DFT results

When C₂N₂Te₂ (space group P2₁2₁2₁, No. 19) is calculated with HSE06+D3 (remark: doubtful), the harmonic mean of the directional hole effective masses is 3.046 m_0.
When alpha-N (space group Pa3̄, No. 205) (+2.25% shear strain between [001] and [110]) is calculated with rev-vdW-DF2 (remark: doubtful), the harmonic mean of the directional hole effective masses is 7.306 m_0.